compound & space group & method & result \\
\hline
Sr3SiO & Pnma & r2SCAN+rVV10 & effective mass of electrons 0.24 m0 \\
cubic strontium magnesium tungstate & - & r2SCAN & modulus of rigidity 93.5 GPa; elastic modulus (E) 231 GPa; Poisson's ratio 0.24; crystal density 6.43 g cm⁻³; bulk modulus of elasticity 146 GPa; universal anisotropy index A^U 0.01 \\
potassium calcium bromide & Pnma, no. 62 & r2SCAN+rVV10 & electron effective mass along [100] 0.33 m0; effective mass of electrons along the crystallographic b axis 0.39 m0; electron mass parallel to the c-axis 0.40 m0 \\
Ag2SiS3 & Cc, no. 9 & r2SCAN & effective mass of electrons 0.24 m0 \\
Ga5In2Zn4 & C2/m, no. 12 & r2SCAN & ⟨q_Bader⟩(Zn) -0.06 e; ⟨q_Bader⟩(In) 0.22 e; ⟨q_Bader⟩(Ga) -0.04 e \\
AuCuCsBr6 & P1, no. 1 & r2SCAN+rVV10 & local magnetic moment on Cu 0.48 μ_B \\
CaSr5Br12 & C2/m, no. 12 & r2SCAN+rVV10 & calculated energy gap 4.93 eV \\
AuGeSiP3 & Cm, no. 8 & r2SCAN & modulus of rigidity 44.2 GPa; elastic modulus (E) 115 GPa; Poisson's ratio 0.30; crystal density 5.45 g cm⁻³; bulk modulus of elasticity 93.2 GPa; universal anisotropy index A^U 1.0 \\
IrMnSrSi2 & I-4m2, no. 119 & r2SCAN & ⟨q_Bader⟩(Sr) 1.35 e; ⟨q_Bader⟩(Mn) 0.50 e; ⟨q_Bader⟩(Ir) -1.66 e; ⟨q_Bader⟩(Si) -0.10 e \\
Rh2Ba2Sb & C2/c, no. 15 & r2SCAN+rVV10 & average volume per atom 25.9 Å³/atom \\
Ti2Pd6Au & C2/m & r2SCAN & L* 83; CIE a* -1; b* value -3; CIE 1976 a,b chroma 3 \\
ScI2Cl & C2/m, no. 12 & r2SCAN+rVV10 shifted to the HSE06 gap & refractive index extrapolated to infinite wavelength 2.09; electronic dielectric constant 4.35; 589 nm refractive index 2.20; long-wavelength Δn 0.144; refractive-index anisotropy at 589 nm 0.192; Abbe number (ν_d) 11 \\